SrLu2S4 (Pnma): theory against experiment

Density. Calculations give 5.77 g/cm³ with r2SCAN+rVV10, 5.72 g/cm³ with r²SCAN and 5.95 g/cm³ with HSE06+D3. Measurements give 5.84 g/cm³ (CaFe2O4 type, X-ray density).